Simulation summary

* amorphous In-Ga-Zn oxide (In:Ga:Zn = 3:2:1), H atom (neighbours In at 1.76 Å (which has 4 O), Zn at 2.08 Å (4 O); nearest O at 2.53 and 2.71 Å) at interstitial H (charge -1; as H on metal; nearest metals In at 1.8 Å, Zn at 2.1 Å, Ga at 2.7 Å, Zn at 3.1 Å and Ga at 3.5 Å): r²SCAN (remark: such values missed their lab check, which had only other elements; a learned potential made the glass; usually not the lowest form at this charge) ²H NMR quadrupolar coupling parameter C_Q 0.059 MHz, asymmetry parameter of the nuclear quadrupole interaction 0.14
* a-In–Ga–Zn–O with cation ratio In:Ga:Zn = 1:2:1, H atom (of a hydroxyl; nearest O at 0.970 and 2.05 Å; its O has Ga at 1.87 Å (which has 4 O), Zn at 2.02 Å (4 O)) at interstitial H (charge +1; as a hydroxyl; nearest metals Ga at 2.5 Å, Zn at 2.5 Å, Zn at 2.6 Å, In at 2.8 Å and Ga at 3.0 Å): LAK on r2SCAN geometries (remark: such values missed their lab check, which had only other elements; a learned potential made the glass) ²H NMR quadrupolar coupling parameter C_Q 0.278 MHz, asymmetry parameter of the nuclear quadrupole interaction 0.06